First-principles data

| crystal | space group | theory | remark | Ba$_{2}$AlBiO$_{6}$–Pb$_{2}$AlBiO$_{6}$ mixing energy (Fm$\bar{3}$m endmembers as reference) [meV atom⁻¹] |
|---|---|---|---|---|
| BaPbAlBiO6 | F-43m | SG4 | doubtful: the cell and its end members may not have kept one structure | -1.172 |